Computed values

asymmetric 33.6° grain boundary (-2 -13 5)/(-3 -3 2) (Σ33) in bcc Ta by r2SCAN (remark: a lower structure may exist) => interfacial excess volume per unit area 0.27 Å, nearest-neighbor Ta-Ta distance (shortest) 2.66 Å
the Σ9 (221)[1-10] symmetric tilt grain boundary in bcc Mo by r2SCAN (remark: this method missed its lab check) => γ$_{GB}$ 2.258 J/m², interfacial excess volume per unit area 0.25 Å
hydrolytic Si–N scission by liquid H2O in a Si(OH)$_{3}$-NH$_{2}$ cluster representing silicon nitride, pure water, 2 explicit water molecules added, via the associative pathway by ωB97M-V/SMD//B3LYP-D4 (remark: this method missed its lab check) => ΔE$_{el}$(separated reactants → reactant complex) -49.6 kJ mol⁻¹, electronic energy of TS1 (Si–O bond formation and 2 H transfers) relative to the separated reactants 6.6 kJ mol⁻¹, electronic energy change on forming the intermediate adduct from the isolated reactants -78.8 kJ mol⁻¹, TS2 electronic energy (Si-N bond breaks, vs. free reactants) -58.6 kJ mol⁻¹, electronic energy of the post-reaction complex with respect to the separated reactants -87.6 kJ mol⁻¹
aluminium antimonide (F$\bar{4}$3m, #216), (111) CTB, rotational twin, 3% compressive strain normal to the plane, including the work against the corresponding constant stress by LDA on r2SCAN geometries (remark: not checked against measurements) => fault energy per unit area 14.7 mJ/m²
one Cu atom on free-standing monolayer 1T-TiS2 with one S vacancy in the upper face, where it lands from above, in a periodic sheet of 47 atoms by r2SCAN+rVV10 => E$_{vac}$ − E$_{F}$ on the atom's side 5.59 eV
β-trisilicon tetranitride (P6$_{3}$/m, #176), C$_{\mathrm{i}}$, charge +3, Cs symmetry, local vibrational mode: the 3rd highest of 3, in a phonon gap by r2SCAN (remark: may lie within the host's longitudinal optical band) => proportion of the vibrational mode's kinetic energy carried by an N neighbour 1.44 Å away from the C of the defect (greater share of 2 such neighbours) 0.23, fraction of the mode's kinetic energy on an N atom 1.44 Å from the defect's C (smaller fraction of 2 such atoms) 0.21, kinetic energy distribution (KED) fraction for the C atom in the defect 0.12, fractional contribution to the kinetic energy of the mode from one nitrogen atom located 1.42 Å from the defect carbon 0.06, kinetic energy fraction of the mode localized on the larger contributor of the 2 Si neighbors at 2.18 Å from the defect C 0.03, squared amplitude of the normalised mass-weighted eigenvector on a Si atom 2.18 Å from the defect C, smaller of 2 such values 0.02
(Zn, Ta) co-doped layered hexagonal AlN with 25% Zn and 12.5% Ta on the cation sites, layers held flat, fully relaxed, single Al$_{30}$Zn$_{12}$Ta$_{6}$N$_{48}$ SQS by r2SCAN+rVV10 => effective coordination number of aluminum 4.3, mean bond length at Al sites 1.946 Å, effective coordination number of tantalum 4.6, mean bond length at Ta sites 2.002 Å, effective coordination number of zinc 4.3, mean bond length at Zn sites 2.054 Å
amorphous oxide with a metal composition of In:Ga:Zn = 2:1:1, Ga atom (bonded to 4 O at 1.85 to 1.89 Å), defect-free, melt-quenched sample 3 by r2SCAN with semicore states (remark: such values missed their lab check; a learned potential made the glass) => gallium-71 quadrupolar coupling C_Q -9.3 MHz